DFT results

According to one-shot HSE06 on r2SCAN+rVV10 orbitals and geometries, a free film of body-centred tetragonal (P42/mnm) ZnO (with water at a chemical potential of -1.0 eV from a free molecule's energy at 0 K, from bulk and surface energies alone) (remark: the same calculation in r2SCAN+rVV10 missed its lab check; rough under about 2 nm) has a thickness below which it is more stable than the wurtzite (P63mc) phase (at that phase's density) of 0.50 nm.